DFT results

According to ωB97M-V//ωB97X-D3(BJ), gaseous GaMe2 (name: dimethylgallium) (remark: not checked against measurements) has a vertical ionization energy of 6.99 eV, an adiabatic ionization energy of 5.89 eV, a vertical electron affinity of 0.55 eV, an adiabatic electron affinity of 0.98 eV and an anion vertical detachment energy of 1.26 eV.
According to B2GP-PLYP-D3(BJ)//ωB97X-D3(BJ), gaseous MnO(OH) (name: hydroxooxomanganese) (remark: not checked against measurements) has a vertical ionization energy of 10.15 eV, an adiabatic ionization energy of 9.67 eV, a vertical electron affinity of 2.08 eV, an adiabatic electron affinity of 2.22 eV and an anion vertical detachment energy of 2.43 eV.
According to r2SCAN-D4//ωB97X-D3(BJ), gaseous GeBr2I (name: dibromoiodogermyl radical) (remark: not checked against measurements) has a vertical ionization energy of 8.74 eV, an adiabatic ionization energy of 8.01 eV and an adiabatic electron affinity of 3.68 eV.
According to CCSD(T)//ωB97X-D3(BJ), gaseous Mo(CO)2(N2) (name: dicarbonyl(dinitrogen)molybdenum) has a vertical ionization energy of 7.79 eV.
At the ωB97M-V//ωB97X-D3(BJ) level, gaseous NbO2F (name: fluorodioxoniobium) (remark: not checked against measurements) shows a vertical ionization energy of 11.15 eV, an adiabatic ionization energy of 10.75 eV, a vertical electron affinity of 2.12 eV, an adiabatic electron affinity of 2.28 eV and an anion vertical detachment energy of 2.43 eV.
According to PBE0-D3(BJ)//ωB97X-D3(BJ), gaseous GaClI2 (name: chlorodiiodogallium) has a vertical ionization energy of 9.58 eV.
According to PBE0-D3(BJ)//ωB97X-D3(BJ), gaseous HfCl3(NCO) (name: trichloro(isocyanato)hafnium) (remark: not checked against measurements) has a vertical ionization energy of 11.12 eV, an adiabatic ionization energy of 10.96 eV, a vertical electron affinity of 0.63 eV, an adiabatic electron affinity of 1.15 eV and an anion vertical detachment energy of 2.40 eV.
According to r2SCAN-D4//ωB97X-D3(BJ), gaseous TaOCl2 (name: dichlorooxotantalum) (remark: not checked against measurements) has a vertical ionization energy of 9.18 eV, an adiabatic ionization energy of 8.64 eV, a vertical electron affinity of 1.66 eV, an adiabatic electron affinity of 1.70 eV and an anion vertical detachment energy of 1.79 eV.